Computed values

GAM run on YScCu (P4/nmm), (101)-oriented surface, 11.1 Å film finished: density of states N(E) averaged over approximately E_F ± 0.2 eV = 1.258 states/eV per atom
HSE06 run on RhAuIn4, (101)-oriented slab, about 7 Å thick ({111} on the underlying cubic axes) (remark: doubtful) finished: density of states N(E) averaged over approximately E_F ± 0.2 eV = 0.396 states/eV per atom
PBEsol run on Li3PrSb2 (P-3m1), (10-10) surface, 7.9 Å film finished: density of states N(E) averaged over approximately E_F ± 0.2 eV = 1.271 states/eV per atom, DOS spin polarization near E_F = 96.08 %, maximum spin magnetic moment on a single atom = 2.113 Bohr magnetons
r²SCAN run on hafnium digermanide (HfGe2), (100)-oriented slab, about 8 Å thick finished: density of states N(E) averaged over approximately E_F ± 0.2 eV = 0.607 states/eV per atom
PBEsol run on PdAg4Sn, (100)-oriented slab, about 9 Å thick (on the ordered crystal's own axes), with Au for the outermost Ag (remark: doubtful) finished: density of states N(E) averaged over approximately E_F ± 0.2 eV = 0.263 states/eV per atom
HSE06 run on Sr3Al2SnGe (Imm2), (100)-oriented surface, 8.7 Å film (remark: doubtful) finished: density of states N(E) averaged over approximately E_F ± 0.2 eV = 0.221 states/eV per atom
r²SCAN run on Ge5Si3C2 (Imm2), (100) surface, 7.2 Å film finished: density of states N(E) averaged over approximately E_F ± 0.2 eV = 0.268 states/eV per atom
PBEsol run on SrNiSi2 (R3m), (11-20)-oriented surface, 3.9 Å film finished: density of states N(E) averaged over approximately E_F ± 0.2 eV = 0.682 states/eV per atom
WC run on BaSr2Au6, (10-10)-oriented slab, about 7 Å thick ({11-20} on the underlying hexagonal axes) finished: density of states N(E) averaged over approximately E_F ± 0.2 eV = 0.265 states/eV per atom
r²SCAN run on Y2Ag2Sn (P4/mbm), (100)-oriented surface, 3.8 Å film finished: density of states N(E) averaged over approximately E_F ± 0.2 eV = 0.738 states/eV per atom
PBEsol run on Zr4Ag (I4/mmm) finished: density of states N(E) averaged over approximately E_F ± 0.2 eV = 0.856 states/eV per atom
PBEsol run on Mg6InGa5 (C2/m), (010)-oriented surface, 19.3 Å film finished: density of states N(E) averaged over approximately E_F ± 0.2 eV = 0.420 states/eV per atom